the first transition state in the aqueous cleavage of the Ge-Ge bond of GeH(OH)2-GeH3 (a cluster model of germanium) by water (helped by H3PO4) (3 further explicit waters, etchant at 1 mol/L, direct path with no adduct; at this point: Ge-O forms, Ge-Ge breaks and H transfer) was studied in B3LYP-D4/C-PCM, where its r(Ge–Ge_leaving) equals 3.337 Å, its magnitude of the imaginary frequency ν‡ equals 78 1/cm, its length of the forming Ge–O bond equals 1.813 Å and its ∠(incoming group···central atom–leaving group) equals 169 °.